Formula	Space group	System	Functional	Remark	Net spin moment of the cell [μB]	Largest spin moment on one atom [μB]
Ba2TlNbO6	I4/m	magnesium on the thallium site (Mg_Tl), 1/4 substitution	N12	doubtful: the moment doesn't fit the electron count, so bands are partly filled on this k-mesh	0.806	0.087
clinopyroxene LiFeSi2O6	C2/c	manganese on the iron site (Mn_Fe), 1/4 substitution	GGA-PBEsol	not the ground state; doubtful: the moment doesn't fit the electron count, so bands are partly filled on this k-mesh	18.26	3.831
L12 VPd3	-	molybdenum on the vanadium site (Mo_V), Mo doping level: 25%	WC	-	5.584	1.556
Rb2KTlBr4	P2/m	neutral rubidium monovacancy (V_Rb) (site 1 of 2), calculated in a cell of 32 atoms	GGA-PBEsol	-	1	0.119
double perovskite Cs2NaYCl6	-	neutral hydrogen at an interstitial site (H_i), calculated in a cell of 30 atoms	r²SCAN	-	1	0.371
cubic perovskite SrSiO3	-	manganese on the silicon site (Mn_Si), 1/8 substitution	GGA-PBEsol	-	3	2.374
CdZn3Se4	Pmm2	neutral Zn vacancy (site 1 of 2), 32-atom cell	r²SCAN	doubtful: the moment doesn't fit the electron count, so bands are partly filled on this k-mesh	0.889	0.171
CsScHgF6	P312	oxygen on the fluorine site (O_F), O doping level: 16.7%	r²SCAN	-	1	0.874